Formula	System	Method	Remark	Result
diamond cubic Si	S_Si-As_Si complex, charge 0, Cs but nearly C3v symmetry, atom: the defect's S, with 3 Si as neighbours	HSE06 at r2SCAN's lattice	-	ωE (stiffest axis, all other atoms clamped, 64-site cell, 1 k-point) 306 cm⁻¹
Ir(111) (clean surface)	ordered monolayer of the alkyne C6H10 (R-C≡CH → RCC* + ½ H2, R = butyl), areal density 5.24 nm⁻², 1-molecule supercell	BEEF-vdW on rev-vdW-DF2 geometries	not checked against measurements	work function of the bare surface 5.72 eV